DFT results

[HSE06] Sr2GdO4 (Pbam), (010) surface, 5.0 Å film (remark: doubtful: it includes the strain energy of another functional's geometry): surface energy γ = 0.92 J m⁻²
[r2SCAN] Mg3BN3 (P4/mmm), (110) surface, 6.5 Å film: surface energy γ = 0.83 J m⁻²
[LDA] Bi₃AsTe₃ (P2₁/m), (010) slab, t_film = 4.3 Å (remark: doubtful: it includes the strain energy of another functional's geometry): surface energy γ = 0.32 J m⁻²
[vdW-DF3-opt1] Rh4Pd (Immm), (001) surface, 20.2 Å film (remark: doubtful: it includes the strain energy of another functional's geometry): surface energy γ = 2.89 J m⁻²
[PBEsol] Zn4SSe3 (P3m1), (11-20) surface, 9.8 Å film: surface energy γ = 0.37 J m⁻²
[r²SCAN+SOC] SrCuGaN (P4/nmm), (100) surface, 11.2 Å film (remark: doubtful: it includes the strain energy of another functional's geometry): surface energy γ = 1.01 J m⁻²
[SevenNet-l3i5 (machine-learned potential)] Cs₂SiH₂F₄ (C2/m), (010) slab, t_film = 5.9 Å: surface energy γ = 0.25 J m⁻²
[vdW-DF3-opt2] MgPd3Au3 (P63/m), (10-11) surface, 7.6 Å film (remark: doubtful: it includes the strain energy of another functional's geometry): surface energy γ = 1.60 J m⁻²
[PBEsol] ordered Hf₀.₈Zr₀.₂C (I4/m), (100) slab, t_film = 14.6 Å: surface energy γ = 2.66 J m⁻²
[LDA] La2Se3 (R-3c), (0001) surface, 13.0 Å film (remark: doubtful: it includes the strain energy of another functional's geometry): surface energy γ = 0.29 J m⁻²
[PET-OMat-S (machine-learned potential)] NbRu2NiAl2 (Amm2), (010) surface, 6.3 Å film: surface energy γ = 1.99 J m⁻²
[PBEsol] InPt₂La₂ (P4/mbm), (100) slab, t_film = 3.9 Å: surface energy γ = 1.19 J m⁻²
[HSE06] Cu₃La₂Si (P6₃/mmc), (101̄0) slab, t_film = 14.3 Å (remark: doubtful: it includes the strain energy of another functional's geometry): surface energy γ = 0.95 J m⁻²
[LDA] Fe (R3̄m), (0001) slab, t_film = 13.5 Å (remark: doubtful: it includes the strain energy of another functional's geometry): surface energy γ = 3.30 J m⁻² [measured: Fe (δ, Im-3m): mean surface energy 2.22 J/m² (high temperature, printed temperature unit doubtful)]
[PET-OMAD-S (machine-learned potential)] ordered Cs₀.₅Li₀.₅Cl (P4/nmm), (100) slab, t_film = 12.1 Å: surface energy γ = 0.20 J m⁻²
[SevenNet-0 (machine-learned potential)] CrHf₂Si₂ (P4/mbm), (100) slab, t_film = 9.6 Å: surface energy γ = 2.49 J m⁻²
[vdW-DF] PdIr₂Fe (R3̄m), (112̄0) slab, t_film = 6.7 Å (remark: doubtful: it includes the strain energy of another functional's geometry): surface energy γ = 2.26 J m⁻²
[HSE06] Pd3Te2 (Cmcm), (110) surface, 7.4 Å film (remark: doubtful: it includes the strain energy of another functional's geometry): surface energy γ = 0.57 J m⁻²
[HISS] NaAuO2 (Cmcm), (100) surface, 9.0 Å film (remark: doubtful: it includes the strain energy of another functional's geometry): surface energy γ = 0.21 J m⁻²
[r2SCAN] NbAsO5 (P4/n), (100) surface, 16.5 Å film: surface energy γ = 1.18 J m⁻²
[PET-OMat-S (machine-learned potential)] Pt8Te (I4/mmm), (001) surface, 5.9 Å film: surface energy γ = 1.42 J m⁻²
[PET-MAD-S 1.6 (machine-learned potential)] ZnTl₂F₄ (I4/mmm), (100) slab, t_film = 6.2 Å: surface energy γ = 0.40 J m⁻²
[r2SCAN] Ga2SbS4 (I4/m), (100) surface, 10.8 Å film: surface energy γ = 0.21 J m⁻²
[r2SCAN] Al5P2As3 (C2), (100) surface, 17.7 Å film: surface energy γ = 1.68 J m⁻²